Computed values

At the LAK on r²SCAN geometries level, a Zn atom (bonded to 4 O; 2.97 Å from the defect) at interstitial H (charge -1; as a hydroxyl; nearest metals Zn at 2.5 Å, Ga at 2.8 Å, In at 2.9 Å, Zn at 3.0 Å and Ga at 3.1 Å) in amorphous InGaZnO4 (cooled at 270 K/ps) (remark: such values missed their lab check; a learned potential made the glass; metals trap two of the electrons, and in HSE06 such forms are almost never as stable as charge +1; includes a lasting rearrangement of the glass) shows a ⁶⁷Zn C_Q of 22.3 MHz.